GGA-PBEsol gives adsorbed atomic O on the (111) surface of cubic nickel (Ni) [Fm-3m] (surface: unreconstructed (557), step type: A, terrace width: 12.0 Å, step length per O: 7.3 Å, site: hcp hollow at step, coordination: 2 Ni (terrace) + 1 Ni (step foot)) (remark: not checked against measurements; on a coarse k-mesh; may be a saddle) an energy above its best site at the step of 0.51 eV.

GGA-PBEsol predicts that adsorbed atomic Cl on the (111) surface of cubic copper (Cu) [Fm-3m] (fcc-bound Cl at the A step (1 Cu_edge, 2 Cu_terrace), unreconstructed (557) vicinal with 12.4 Å wide terraces, step coverage 1 Cl per 7.6 Å) (remark: not checked against measurements; on a coarse k-mesh; may be a saddle) has an energy above its best site at the step of 0.23 eV.